According to r2SCAN+rVV10, CsLiS3U (Cmcm) has an average Bader volume per Cs atom of 37.1 Å³, an average Bader volume per Li atom of 3.4 Å³, an average Bader volume per U atom of 19.9 Å³ and an average Bader volume per S atom of 33.7 Å³.

At the r2SCAN level, NaTl (Cmcm) shows an average Bader volume per Na atom of 11.8 Å³ and an average Bader volume per Tl atom of 47.1 Å³.

At the r2SCAN level, Cu2ScZr (Cmcm) shows an average Bader volume per Sc atom of 11.9 Å³, an average Bader volume per Zr atom of 16.3 Å³ and an average Bader volume per Cu atom of 20.3 Å³.

At the r2SCAN level, Al3Mg2Pd4 (C2/m) shows an average Bader volume per Mg atom of 5.4 Å³, an average Bader volume per Pd atom of 25.2 Å³ and an average Bader volume per Al atom of 9.3 Å³.

At the r2SCAN+rVV10 level, Ge3P3Rb (Pmc21) shows an average Bader volume per Rb atom of 29.5 Å³, an average Bader volume per Ge atom of 21.2 Å³ and an average Bader volume per P atom of 29.4 Å³.

According to r2SCAN, Au4Ca2SrY (R-3m) has an average Bader volume per Sr atom of 18.8 Å³, an average Bader volume per Ca atom of 13.9 Å³, an average Bader volume per Y atom of 15.7 Å³ and an average Bader volume per Au atom of 33.0 Å³.

According to r2SCAN, MnRh9V2 (P4/mmm) has an average Bader volume per V atom of 9.0 Å³, an average Bader volume per Mn atom of 10.1 Å³ and an average Bader volume per Rh atom of 14.9 Å³.

At the r2SCAN level, HfIn5Ti4 (P4/mmm) shows an average Bader volume per Hf atom of 18.1 Å³, an average Bader volume per Ti atom of 14.1 Å³ and an average Bader volume per In atom of 24.5 Å³.

At the r2SCAN level, CoRh5Ta2 (Pbam) shows an average Bader volume per Ta atom of 12.3 Å³, an average Bader volume per Co atom of 11.3 Å³ and an average Bader volume per Rh atom of 15.5 Å³.

At the r2SCAN level, AlRh2Sr2 (C2/c) shows an average Bader volume per Sr atom of 19.8 Å³, an average Bader volume per Rh atom of 31.5 Å³ and an average Bader volume per Al atom of 13.1 Å³.

At the r2SCAN+rVV10 level, La3Pt3Bi4 (I-43d) shows an average Bader volume per La atom of 22.1 Å³, an average Bader volume per Pt atom of 25.6 Å³ and an average Bader volume per Bi atom of 30.0 Å³.

According to r2SCAN, As2BrGd5O10 (C2/m) has an average Bader volume per Gd atom of 14.9 Å³, an average Bader volume per As atom of 14.1 Å³, an average Bader volume per O atom of 13.9 Å³ and an average Bader volume per Br atom of 30.6 Å³.